| Crystal | Space group | Method | Calculated G₀W₀+SOC gap difference Eg(direct) − Eg(fundamental) [eV] |
|---|---|---|---|
| tetragonal HgCd3Zn2Te2Se4 | P-4m2 | G0W0 from r²SCAN (with r²SCAN's spin-orbit coupling added) | 0.00 |
| zinc metagermanate ilmenite | - | G0W0 from r²SCAN (with r²SCAN's spin-orbit coupling added) | 0.22 |
| orthorhombic Sb2Se3 | Pnma | G0W0 from r²SCAN (with r²SCAN's spin-orbit coupling added) | 0.02 |
| cubic BaSnO3 | Pm-3m | G0W0 from r²SCAN (with r²SCAN's spin-orbit coupling added) | 0.41 |
| monoclinic In3AsSe3 | Cm | G0W0 from r²SCAN (with r²SCAN's spin-orbit coupling added) | 0.00 |
| chalcopyrite zinc silicon diarsenide | - | G0W0 from r²SCAN (with r²SCAN's spin-orbit coupling added) | 0.00 |
| cubic HgBe3Te4 | P-43m | G0W0 from r²SCAN (with r²SCAN's spin-orbit coupling added) | 0.00 |